Calculated properties

Within DFT (r2SCAN), Na4Br3F (Pm-3m) (remark: doubtful: the cell and its end members may not have kept one structure) is found to have an energy of mixing from NaF and NaBr in the Fm-3m structure of 138.5 meV/atom.